Calculated properties

According to DD-RSH-CAM with spin-orbit coupling, Ag2HgGeTe2S2 in C2 has a calculated band gap Eg of 1.15 eV.
According to r2SCAN+rVV10, Sc4GaTe3 in P2/c has a magnetic moment per atom of 0.00 Bohr magnetons per atom.
According to DFT (r2SCAN), the (102) facet of Sm2RhGe3 in Fmmm has a work function of 3.80 eV.
At the r2SCAN+rVV10, without spin-orbit coupling, over all directions level, calcite-type InBO3 shows a CBM effective mass of 0.45 mₑ.
According to DFT (r2SCAN), La3CSb in P4/mbm has a ρ_calc of 6.54 g/cm^3, an energy relative to competing phases of 49 meV/atom, an energy of cohesion of 5.11 eV per atom and a DOS at EF of 0.73 per eV per atom.
At the r2SCAN+rVV10 level, HfTaGe in I4/mmm shows a ρ_calc of 13.24 g/cm^3, an energy relative to competing phases of 10 meV/atom, an energy of cohesion of 7.02 eV per atom and a DOS at EF of 0.38 per eV per atom.
According to r2SCAN+rVV10, In2SnSe4 in Cc has a shear modulus μ of 16 GPa and a Young's modulus of 39 GPa.
According to DFT (r2SCAN), a dilute Ta solute in Ti8CN7 in Fm-3m has an enthalpy of solution of Ta of -0.82 eV, an E_sol(Ta) at the solubility limit of 0.61 eV and a misfit volume of Ta of 2.7 Å³.
According to hybrid DFT (HSE06), pseudocubic Si3P4 in P-43m has a calculated band gap Eg of 1.01 eV.
At the DFT (r2SCAN) level, Ca3Nb4O12F2 in R-3m shows a ρ_calc of 4.23 g/cm^3, an energy relative to competing phases of 39 meV/atom and an energy of cohesion of 6.48 eV per atom.
At the r2SCAN+rVV10 level, SrWN3 in P1 shows a formation energy from the elements of -0.88 eV per atom.
According to r2SCAN+rVV10, Cd2ZnTe3 in Cc has a shear modulus μ of 17 GPa and a Young's modulus of 45 GPa.
According to DFT (r2SCAN), the (110) surface of Ta in Im-3m has an E_surf of 2.57 J/m². When Ta (Im-3m) is measured, the mean surface energy is 2.5 J/m² (solid-vapor, at the melting point).
At the G0W0 from r2SCAN (with r2SCAN's spin-orbit coupling added) level, La3BiO7 in Cmcm shows a calculated smallest direct gap from G0W0 with spin-orbit coupling of 3.54 eV and a calculated Eg,dir − Eg (G0W0+SOC) of 0.28 eV.
According to DFT (r2SCAN), TiV2C2 in Immm has a formation energy from the elements of -0.73 eV per atom.
At the r2SCAN+rVV10 level, the neutral As vacancy (V_As) in InAsTe3 in R3m (As-rich) shows an energy of formation of 0.89 eV.
According to DFT (r2SCAN), Y2AgHg in Fm-3m has a B0 of 74 GPa.
At the DFT (r2SCAN) level, scheelite-type TbTaO4 shows a cell volume per atom of 12.4 A^3/atom.
At the a hydrogen-like model (on r2SCAN's band mass) level, Al on Ge's site in diamond-cubic Ge in Fd-3m (remark: a hydrogen-like estimate) shows an acceptor ionisation energy (EA − EV) of 0.01 eV and a distance of the deepest charge transition level from the closer band edge of 0.01 eV.
At the DFT (r2SCAN) level, the (0001) facet of DyAl3C3 in P63/mmc (remark: may be polar) shows an E_surf of 1.93 J/m².
At the DFT (r2SCAN) level, Sc2GaAs in Cmcm shows a shear modulus μ of 53 GPa and a Young's modulus of 131 GPa.
According to DFT (r2SCAN), the (103) surface of tetragonal BaNi2As2 in I4/mmm has a fluorine adsorption energy calculated with the r²SCAN functional of -1.712 eV.
According to hybrid DFT (HSE06), Ag2MgSnS4 in I-42m has a calculated band gap Eg of 1.70 eV.
At the RPBE level, the (110) surface of Mo3Co2N in P4132 (remark: on the Co side of (110), with the saddle 1.32 eV below the gas) shows an activation barrier Ea for dissociating gaseous CO on the surface, calculated with the RPBE functional of 0.00 eV.